When the etch step (*O)2SiCl2 + Cl2(g) → (*O)SiCl3 + *OCl (Cl2 breaking the Si-O back bond; once the site has reacted with 1 HCl) on a-SiO2 surface with OH coverage of 4.1 nm⁻² (attack on the 1.61 Å bond of the Si with pre-reaction bonds to O (1.60, 1.61 Å) and Cl (2.03, 2.04 Å), in a cell of 1.45 nm²) is calculated with RPBE//r2SCAN+rVV10 (remark: not checked against measurements; one patch of a glass that a learned potential made; one site of one small amorphous model; the surface is metastable, as it has a lower form), the binding energy of the reactant to the surface (negative if bound) is 0.12 eV and the product energy minus the sum of the isolated reactant energies is 1.29 eV. We ran r2SCAN+rVV10 on the reaction O-TiF3* + H2O → O-TiF2(OH)* + HF (co-reactant's ligand exchange; following O-H* + TiF4 → O-TiF3* + HF; the grafted Ti is bonded to one O and one OH of the surface) on hydroxylated (001) surface of anatase TiO2, bearing 4.7 terminal OH groups per square nanometre (cell cross-section 1.28 nm² parallel to the surface) (remark: not checked against measurements) and found that its binding energy before reaction (negative if bound) is -0.76 eV, its reaction energy with both reactants and products at infinite separation is 0.46 eV, its reaction energy from separated reactants to separated products, best site found is 0.12 eV, its ΔE_rxn from the separated reactants to the adsorbed products, prior to desorption is 0.01 eV and its desorption energy of the gaseous product is 0.45 eV. We ran r2SCAN+rVV10 on the reaction AsH2C(CH3)3(g) → AsHC(CH3)3* + H* (dissociative adsorption; AsHC(CH3)3 goes to the Ge atom and H to the Sn atom) at the two atoms of one dimer (bare Ge and bare Sn) on otherwise H-passivated Ge(001)-2×1 surface (cell cross-section 2.56 nm² parallel to the surface) (remark: not checked against measurements) and found that its binding energy before reaction (negative if bound) is -1.31 eV and its reaction energy with the separated reactants as the zero of energy, to the product is -1.65 eV. We ran HSE06-D3(BJ)//r2SCAN+rVV10 on the reaction Ga(CH3)3(g) + H* → Ga(CH3)2* + CH4(g) (exchange with a surface group; the two bonds swap partners) at a surface Ge atom on H-terminated Ge(001)-(2×1) (cell cross-section 2.56 nm² parallel to the surface) (remark: not checked against measurements) and found that its binding energy before reaction (negative if bound) is -0.58 eV, its reaction energy with both reactants and products at infinite separation is -1.28 eV, its ΔE_rxn from the separated reactants to the adsorbed products, prior to desorption is -1.47 eV and its desorption energy of the gaseous product is 0.19 eV. When the etch step (*C)2(*CH)CH + HCl(g) → (*C)(*CH)CHCl + *CH (HCl breaking the C-C back bond) on C(100)-(2×1):H diamond with one H per dimer C (computational cell spanning 1.01 nm² in the surface plane) is calculated with r2SCAN+rVV10 (remark: not checked against measurements), the binding energy of the reactant to the surface (negative if bound) is -0.15 eV, the product energy minus the sum of the isolated reactant energies is 3.37 eV and the reaction energy from separated reactants to product at the most favorable site found is 3.30 eV. When the etch step (*N)3Si(NH2) + HF(g) → (*N)3SiF + NH3(g) (HF replacing NH2, with a neighbouring group of the surface as the proton's relay) on a-Si3N4 surface at coverages of 4.3 nm⁻² for NH2 and 4.3 nm⁻² for NH (reaction site: Si, initial bonds to N: 1.72, 1.75, 1.77 and 1.77 Å, bond broken: 1.72 Å, cell area: 1.16 nm²) is calculated with rev-vdW-DF2//r2SCAN+rVV10 (remark: not checked against measurements; one patch of a glass that a learned potential made; one site of one small amorphous model; the surface is metastable, as it has a lower form), the binding energy of the reactant to the surface (negative if bound) is -0.97 eV. When the etch step (*Si)SiCl3 + HCl(g) → *SiH + SiCl4(g) (HCl breaking the last Si-Si back bond; once the site has reacted with 2 HCl) on Si0.5Ge0.5(100)-(2×1), with one Cl on each dimer atom (at the Si that starts bonded to Cl at 2.04, Cl at 2.04, Cl at 2.04 and Si at 2.38 Å, whose 2.38 Å bond breaks, 1.22 nm² cell) is calculated with HSE06-D3(BJ)//r2SCAN+rVV10 with a ωB97M-V cluster correction (remark: not checked against measurements; includes the strain of a crowded layer; one random arrangement of the alloy), the binding energy of the reactant to the surface (negative if bound) is -0.17 eV. We ran r2SCAN+rVV10 on the etch step *HfF4 + HCl(g) → *HfF4-Cl + H (on 1 O), where Cl is shared with Hf (HCl splitting its H-Cl bond) on non-crystalline HfO2 with 6.7 F atoms per square nanometre (bonded neighbors of one Hf in the initial state: O (1.96, 2.03, 2.03 Å), F (2.16, 2.18, 2.25, 2.43 Å), lateral cell area 1.19 nm²) (remark: not checked against measurements; one patch of a glass that a learned potential made; one site of one small amorphous model; the surface is metastable, as it has a lower form) and found that its initial-state adsorption energy E_ads (negative values indicate binding) is -0.71 eV. We ran r2SCAN+rVV10 on the reaction N2H4 → NHNH2* + H* (dissociative adsorption) on adsorbate-free InP(110) (cell cross-section 1.47 nm² parallel to the surface) (remark: not checked against measurements) and found that its binding energy before reaction (negative if bound) is -1.36 eV, its reaction energy with the separated reactants as the zero of energy, to the product is -0.70 eV and its reaction energy at the most stable site found, from separated reactants to product is -0.81 eV. We ran rev-vdW-DF2//r2SCAN+rVV10 on the reaction O-H* + Si(NMe2)4 → O-Si(NMe2)3* + HNMe2 (first ligand exchange) on α-Al2O3(0001) hydroxylated to 15.3 bridging OH/nm² (calculated in a cell of 1.37 square nanometers) (remark: not checked against measurements) and found that its initial-state adsorption energy ΔE_ads (negative if energetically favourable) is -0.78 eV, its E_rxn (non-interacting reactants to non-interacting products) is -0.41 eV, its overall reaction energy at the most favourable site found (isolated reactants → isolated products) is -0.49 eV, its energy of the adsorbed products relative to the separated reactants, prior to desorption is -0.86 eV and its desorption energy of the gas-phase product is 0.46 eV. We ran r2SCAN+rVV10 on the ligand transfer F* + AlCl(CH3)2 → Cl* + AlF(CH3)2, which hands Cl to a top La atom (originally bonded to 9 F; already with 2 Cl in place of as many F) on LaF3(0001) (1.33 nm² cell) (remark: not checked against measurements) and found that its initial-state adsorption energy E_ads (negative values indicate binding) is -1.89 eV, its energy of the separated products relative to the separated reactants is -0.33 eV, its ΔE_rxn (separated reactants → adsorbed products, before desorption) is -2.34 eV and its product desorption energy is 2.00 eV. When the reaction Si(SiH3)4(g) → Si(SiH3)3* + SiH3* (dissociative adsorption; the two halves go to facing atoms of two dimer rows) at whichever two nearby dimer atoms give the lowest path (bare Si and bare Si) on clean Si(001)-2×1 (2.36 nm² cell) is calculated with r2SCAN+rVV10 (remark: not checked against measurements), the binding energy before reaction (negative if bound) is -0.91 eV and the reaction energy at the most stable site found, from separated reactants to product is -3.07 eV.